DFT results

We ran LAK on r²SCAN geometries on an O atom (bonded to 2 In, 1 Ga and 1 Zn; 3.50 Å from the defect) at interstitial H (charge -1; as a hydroxyl; nearest metals Zn at 2.2 Å, Zn at 2.3 Å, In at 2.5 Å, In at 2.6 Å and In at 2.7 Å) in a-InGaZnO$_{4}$ obtained at a quenching rate of 270 K ps⁻¹ (remark: such values missed their lab check; a learned potential made the glass; metals trap two of the electrons, and in HSE06 such forms are almost never as stable as charge +1; includes a lasting rearrangement of the glass) and found that its C_Q(¹⁷O) is 3.47 MHz.